Simulation summary

According to HSE06, Sr2TeSe2 (I4/mmm) has a calculated smallest direct gap of 2.120 eV and a hole mass (harmonic mean over directions) of 0.575 m_e. At the DD-RSH-CAM level, BiCo2AsS2 (P2_1) (keeping the Ir2BiAsS2 lattice) shows a calculated smallest direct gap of 1.590 eV.